r²SCAN+D3(BJ) run on In₃Se₄ (R3̄m, #166), Al_In defect (3-fold site), sublattice concentration 1/12 finished: near-Fermi-level density of states (DOS, window half-width ≈ 0.4 eV) = 0.164 states/eV per atom
PET-MAD-S 1.6 (machine-learned potential) run on Zr₄Rh₄InGa₃ (Imm2, #44) finished: shear modulus (VRH average) = 43.27 GPa, Young's modulus E in the Hill approximation = 117.8 GPa, highest Γ-point phonon frequency of the simulation cell = 253.8 cm^-1, alloy formation enthalpy from the P6̄m2 parent compounds ZrRhGa and ZrRhIn = 4.201 meV/atom, polycrystalline Poisson's ratio ν (Hill average) = 0.361, speed of sound (longitudinal, polycrystalline) = 4.768 km s⁻¹